Q: What does PBE0-D3(BJ) give for gaseous Co(iPr-fmd)3 (iPr-fmd: N,N'-diisopropylformamidinato)?
A: The shortest Co-N distance (centre to ligand) is 1.942 Å, the longest Co-N distance (centre to ligand) is 1.970 Å, the intrinsic atomic orbital charge on the central Co is 1.17 e and the Bader charge on the central Co is 1.34 e.

Q: What does a collision-limit estimate on PBE0-D3(BJ) give for the gas-phase reaction PbBr2 → PbBr + Br (remark: not checked against measurements; spin-orbit coupling is treated only roughly)?
A: The log10 of an upper bound on the high-pressure rate constant in s⁻¹ (200 °C) is -15.1, the log10 of an upper bound on the high-pressure rate constant in s⁻¹ (300 °C) is -9.7 and the log10 of an upper bound on the high-pressure rate constant in s⁻¹ (400 °C) is -6.0.

Task: estimate the r2SCAN+rVV10 result for defect-pyrochlore-structured PbZrO₃ (fully relaxed) (remark: not checked against measurements; the defect-pyrochlore cell's phonons weren't tested).
Answer: energy relative to the perovskite phase 661.0 meV per formula unit

Q: What does B2GP-PLYP-D3(BJ)//ωB97X-D3(BJ) give for gaseous MoCl3 (name: molybdenum trichloride) (remark: not checked against measurements)?
A: The vertical ionization energy is 9.03 eV, the adiabatic ionization energy is 8.86 eV, the vertical electron affinity is 1.69 eV, the adiabatic electron affinity is 2.39 eV and the anion vertical detachment energy is 3.05 eV.